DFT results

surface reaction CH₃OH(ad) → CH₂OH(ad) + H(ad) on ethylbenzene-modified Mo(110) (1.7 molecules nm⁻²), 1.75 nm² cell, PhEt: ethylbenzene | rev-vdW-DF2 (remark: this method missed its lab check on clean surfaces' barriers; the search may have missed a lower arrangement of the layer; the clean surface's cell may differ in width) | energy of the transition state less that on the clean surface, both relative to the gas: 0.15 eV
the reaction H2O* → OH* + H* on Ru(10-15) precovered with 1.8 acac per nm², 1.69 nm² cell, acac: acetylacetonate | rev-vdW-DF2 (remark: this method missed its lab check on clean surfaces' barriers; the barrier may be far too high, as the path may not begin at the reactant's lowest pose; the clean surface's cell may differ in width) | energy of the transition state less that on the clean surface, both relative to the gas: 0.24 eV
reaction Rh(acac)(cod)* → Rh(cod)* + acac* on Rh(111) precovered with 1.3 acac per nm², 1.57 nm² cell, acac: acetylacetonate, cod: 1,5-cyclooctadiene | r²SCAN+rVV10//rev-vdW-DF2 (remark: the same calculation in rev-vdW-DF2 missed its lab check on clean surfaces' barriers; the slab's lower magnetic state isn't used; the clean surface's value is doubtful) | energy of the transition state less that on the clean surface, both relative to the gas: 0.40 eV